{"compound": "LaCuGa5", "space_group": "P4/mmm", "method": "r²SCAN", "average QTAIM atomic volume of La [Å3]": 20.9, "average QTAIM atomic volume of Cu [Å3]": 14.8, "average QTAIM atomic volume of Ga [Å3]": 20.0}
{"compound": "CsCd(SCN)3", "space_group": "P2_1/c", "method": "r²SCAN", "average QTAIM atomic volume of Cs [Å3]": 39.3, "average QTAIM atomic volume of Cd [Å3]": 16.1, "average QTAIM atomic volume of C [Å3]": 11.5, "average QTAIM atomic volume of N [Å3]": 20.0, "average QTAIM atomic volume of S [Å3]": 30.9}
{"compound": "Co3Rh2", "space_group": "C2/m", "method": "r²SCAN", "average QTAIM atomic volume of Co [Å3]": 10.7, "average QTAIM atomic volume of Rh [Å3]": 15.0}
{"compound": "BaFeN2", "space_group": "Cmce", "method": "r²SCAN", "average QTAIM atomic volume of Ba [Å3]": 24.1, "average QTAIM atomic volume of Fe [Å3]": 9.0, "average QTAIM atomic volume of N [Å3]": 15.1}
{"compound": "BFO", "space_group": "R-3", "method": "r2SCAN+U", "average QTAIM atomic volume of Bi [Å3]": 25.8, "average QTAIM atomic volume of Fe [Å3]": 7.5, "average QTAIM atomic volume of O [Å3]": 14.6}
{"compound": "C16H15N3O2S", "space_group": "P-1", "method": "r2SCAN+rVV10", "average QTAIM atomic volume of C [Å3]": 10.1, "average QTAIM atomic volume of H [Å3]": 6.3, "average QTAIM atomic volume of O [Å3]": 18.4, "average QTAIM atomic volume of N [Å3]": 13.7, "average QTAIM atomic volume of S [Å3]": 5.4}
{"compound": "AgB4O6F", "space_group": "C2", "method": "r²SCAN", "average QTAIM atomic volume of Ag [Å3]": 20.6, "average QTAIM atomic volume of B [Å3]": 1.4, "average QTAIM atomic volume of O [Å3]": 15.0, "average QTAIM atomic volume of F [Å3]": 16.2}
{"compound": "Y3Mg3RhCuGa", "space_group": "P-6", "method": "r²SCAN", "average QTAIM atomic volume of Y [Å3]": 17.6, "average QTAIM atomic volume of Mg [Å3]": 8.5, "average QTAIM atomic volume of Rh [Å3]": 38.1, "average QTAIM atomic volume of Cu [Å3]": 39.5, "average QTAIM atomic volume of Ga [Å3]": 37.9}
{"compound": "PrSn3", "space_group": "Pm-3m", "method": "r²SCAN", "average QTAIM atomic volume of Pr [Å3]": 22.0, "average QTAIM atomic volume of Sn [Å3]": 29.1}
{"compound": "BaAu4In2", "space_group": "I4/mmm", "method": "r²SCAN", "average QTAIM atomic volume of Ba [Å3]": 23.6, "average QTAIM atomic volume of Au [Å3]": 23.9, "average QTAIM atomic volume of In [Å3]": 19.0}
{"compound": "C16H22La2O14P4", "space_group": "P-1", "method": "r2SCAN+rVV10", "average QTAIM atomic volume of La [Å3]": 18.3, "average QTAIM atomic volume of H [Å3]": 5.0, "average QTAIM atomic volume of C [Å3]": 10.7, "average QTAIM atomic volume of P [Å3]": 3.5, "average QTAIM atomic volume of O [Å3]": 17.7}
{"compound": "CsEuMnO3", "space_group": "Cmcm", "method": "r2SCAN+U", "average QTAIM atomic volume of Cs [Å3]": 36.0, "average QTAIM atomic volume of Eu [Å3]": 16.3, "average QTAIM atomic volume of Mn [Å3]": 11.6, "average QTAIM atomic volume of O [Å3]": 17.8}
{"compound": "SrRhZn11", "space_group": "C2/m", "method": "r²SCAN", "average QTAIM atomic volume of Sr [Å3]": 17.8, "average QTAIM atomic volume of Rh [Å3]": 19.0, "average QTAIM atomic volume of Zn [Å3]": 15.4}
{"compound": "Ba3CaS4", "space_group": "P4/mmm", "method": "r2SCAN+rVV10", "average QTAIM atomic volume of Ba [Å3]": 26.9, "average QTAIM atomic volume of Ca [Å3]": 15.5, "average QTAIM atomic volume of S [Å3]": 37.0}
{"compound": "In2SnBi", "space_group": "P4/mmm", "method": "r2SCAN+rVV10", "average QTAIM atomic volume of In [Å3]": 25.2, "average QTAIM atomic volume of Sn [Å3]": 28.8, "average QTAIM atomic volume of Bi [Å3]": 31.3}
{"compound": "Ac2HgO4", "space_group": "C2/m", "method": "r²SCAN", "average QTAIM atomic volume of Hg [Å3]": 27.5, "average QTAIM atomic volume of Ac [Å3]": 22.2, "average QTAIM atomic volume of O [Å3]": 15.9}
{"compound": "Y4TeS3", "space_group": "P6_3/mmc", "method": "r²SCAN", "average QTAIM atomic volume of Y [Å3]": 15.8, "average QTAIM atomic volume of Te [Å3]": 38.0, "average QTAIM atomic volume of S [Å3]": 27.5}
{"compound": "W4Cr3", "space_group": "I4/mmm", "method": "r²SCAN", "average QTAIM atomic volume of W [Å3]": 16.4, "average QTAIM atomic volume of Cr [Å3]": 11.6}
{"compound": "HfTi2Rh", "space_group": "Immm", "method": "r²SCAN", "average QTAIM atomic volume of Hf [Å3]": 17.1, "average QTAIM atomic volume of Ti [Å3]": 13.4, "average QTAIM atomic volume of Rh [Å3]": 24.4}
{"compound": "CaZnAl", "space_group": "Pnma", "method": "r²SCAN", "average QTAIM atomic volume of Ca [Å3]": 14.6, "average QTAIM atomic volume of Zn [Å3]": 27.4, "average QTAIM atomic volume of Al [Å3]": 22.2}
{"compound": "RbIrTe2", "space_group": "R-3m", "method": "r2SCAN+rVV10", "average QTAIM atomic volume of Rb [Å3]": 28.6, "average QTAIM atomic volume of Ir [Å3]": 21.3, "average QTAIM atomic volume of Te [Å3]": 32.9}
{"compound": "Sr2(SeO4)F2", "space_group": "C2/c", "method": "r²SCAN", "average QTAIM atomic volume of Sr [Å3]": 16.4, "average QTAIM atomic volume of Se [Å3]": 8.0, "average QTAIM atomic volume of O [Å3]": 15.3, "average QTAIM atomic volume of F [Å3]": 14.3}
{"compound": "LaIr2Si2", "space_group": "P4/nmm", "method": "r²SCAN", "average QTAIM atomic volume of La [Å3]": 19.2, "average QTAIM atomic volume of Ir [Å3]": 22.8, "average QTAIM atomic volume of Si [Å3]": 11.6}
{"compound": "low-temperature LiGaSi2O6 clinopyroxene", "method": "r²SCAN", "average QTAIM atomic volume of Li [Å3]": 3.3, "average QTAIM atomic volume of Ga [Å3]": 6.9, "average QTAIM atomic volume of Si [Å3]": 2.7, "average QTAIM atomic volume of O [Å3]": 14.2}